Simulation summary

r2SCAN on r2SCAN+rVV10 geometries run on isolated slab with 12 metal-atom layers built from bulk non-polar Pbcn ZrO2 in the (011) orientation, indexed on a 5.0 × 5.6 × 5.2 Å cell, bare (remark: not checked against measurements; the Pbcn crystal isn't quite a minimum; it may have no barrier to the lower form; only metastable) finished: surface energy per unit area (mean of both faces) = 1.70 J m-2
r2SCAN on r2SCAN+rVV10 geometries run on freestanding (-101)-oriented monoclinic HfO2 (P21/c) thin film with a thickness of 8 cation layers, with 3 HCl taken up on each face per 35 Å² cell (remark: not checked against measurements) finished: surface energy per unit area (mean of both faces, relative to the crystal and free HCl at 0 K) = -0.16 J m-2, relative energy (references: bulk monoclinic P21/c and free HCl, 0 K) = -44.1 meV per cation
r2SCAN+rVV10 run on a free-standing (001) film of 4 cation layers cut from antipolar orthorhombic (Pbca) Hf0.5Zr0.5O2, indexed on a 10.0 × 5.2 × 5.1 Å cell, Hf and Zr in alternate planes, bare (remark: not checked against measurements; it may have no barrier to the lower form; only metastable) finished: surface energy per unit area (mean of both faces) = 2.11 J m-2, E_rel (reference: bulk monoclinic P21/c) = 885.5 meV per cation, ΔE above the lowest-energy configuration found for the same film = 105 meV per cation, absolute value of the vacuum-level discontinuity across the film = 0.00 eV